Computed values

| compound | symmetry | case | theory | remark | electron effective mass [m₀] |
|---|---|---|---|---|---|
| tetragonal GeSi₃ | P4̄m2 | - | DFT (PBEsol) | doubtful: the gap is so narrow that the bands may be inverted | 0.28 |
| tetragonal MgGeO₂ | P4/nmm | - | DFT (LDA) | - | 0.47 |
| SbScSe2Te | R3m | - | PBE+D3(BJ) | - | 0.56 |
| SnSiC2 | P3m1 | P3m1 order with 38% unlike pairs | DFT (PBEsol) | - | 0.39 |